Simulation summary

Task: estimate the HSE06@PBE result for Al4P3As [Cm].
Answer: calculated electronic band gap 2.16 eV

Task: estimate the MEAM (force field) result for PdCo [Pmmn] (remark: doubtful: it relaxed to a cell whose proportions differ from the given one's by over 8%).
Answer: mean atomic volume 13.0 Å³ per atom

Task: estimate the PBE result for the (110) surface of CsRbSnBr6 [F-43m] (3.9 Å film).
Answer: IP 6.50 eV

Task: estimate the AM05 result for a gallium dopant on a tin site in zincblende Sn0.5Ge0.5 (1 of 16 replaced) (remark: doubtful).
Answer: D(E) averaged from about 0.4 eV below to about 0.4 eV above E_F 0.122 states/eV per atom

Q: What does PET-OMat-S+D3(BJ) (machine-learned potential) give for the (10-10) surface of MgLiP [P-62m] (5.7 Å film)?
A: The surface energy per unit area is 1.36 J/m^2.

Q: What does MACE-MPA-0 (machine-learned potential) give for the (100) surface of Ni2Au [C2/m] (19.6 Å film)?
A: The surface energy per unit area is 0.95 J/m^2.

Q: What does rigid-ion Morse (force field) give for anatase titania?
A: The incompressibility is 189 GPa.
Measurements on it find a bulk modulus of 179 GPa (anatase, K' refined as 4.5, high-pressure X-ray diffraction).

Task: estimate the PW91 result for ordered YRe2Si0.5Ge0.5C [Amm2].
Answer: mean atomic volume 16.1 Å³ per atom

Q: What does PBEsol give for the (100) surface of AlCuAg [Imm2] (6.0 Å thick)?
A: The surface energy per unit area is 1.48 J/m^2.

Q: What does PBE give for the (001) surface of sodium tetrathiostannate (Na4SnS4) [P-421c] (13.9 Å thick)?
A: The calculated electronic band gap is 2.17 eV.
Measurements on bulk Na4SnS4 (tetragonal, second modification) find a band gap of 3.25 eV.

Task: estimate the r2SCAN result for a mercury dopant on a gallium site in ordered In0.5Ga0.25Al0.25Sb [P1] (1 of 4 replaced).
Answer: calculated largest gap near E_F 0.377 eV and calculated E_gap (HOMO-LUMO) 0.000 eV

Q: What does AM05 give for C substituting for N (site 8 of 8) in Si5GeN8 [Cc] (1 in 16) (remark: doubtful: it includes the strain energy of another functional's geometry)?
A: The energy of substitution is 4.04 eV.

Task: estimate the PBEsol result for a slab cut parallel to the (111) plane of niobium metal (Nb) (about 8 Å thick, with silver in place of the outermost niobium).
Answer: ⟨d_NN⟩ 2.695 Å, height difference Δz between the highest and lowest atoms 7.396 Å and substituent–host nearest-neighbor distance in the film 2.725 Å

Task: estimate the WC result for the (11-20) surface of V2CP MAX phase (6.1 Å thick).
Answer: work function 4.26 eV

Q: What does PBE give for the (001) surface of TiGeSi [C2/c] (4.3 Å thick)?
A: The work function is 3.85 eV.

Task: estimate the PBE result for ordered Hf0.5Zr0.5O2 [Pmmn] (remark: doubtful: it includes the strain energy of another functional's geometry).
Answer: enthalpy of formation -3.48 eV per atom